Crystal & Method & Remark & Result \\
\hline
the reaction CH3CHCH2* → CH2CHCH2* + H* on Mo(110) & harmonic transition-state theory on RPBE//rev-vdW-DF2 & - & lg(k_fwd/s⁻¹) at 200 °C 9.3; lg(k_fwd/s⁻¹) at 300 °C 10.0; lg(k_fwd/s⁻¹) at 400 °C 10.4; log10(k_rev/s⁻¹) at 300 °C, per site at unit coverages 5.3; log₁₀ of the surface reaction probability per collision from the gas phase at 300 °C -1.4 \\
the reaction CH3C(O)2CHC(CH)O* → CH3C(O)2CC(CH)O* + H* on Ru(10-15) & harmonic transition-state theory on optB88-vdW//rev-vdW-DF2 & the same calculation in rev-vdW-DF2 missed its lab check on barriers & lg(k_fwd/s⁻¹) at 200 °C 8.4; lg(k_fwd/s⁻¹) at 300 °C 9.2; lg(k_fwd/s⁻¹) at 400 °C 9.9; log10(k_rev/s⁻¹) at 300 °C, per site at unit coverages 5.8 \\